(110)-oriented Li2OsO5 surface (I4mm, tetragonal); r2SCAN+rVV10; semilocal ionisation energy 7.12 eV; semilocal electron affinity 5.77 eV
ZnO (F-43m); HSE; theoretical band gap 2.38 eV [observed: band gap = 3.27 eV (zinc blende)]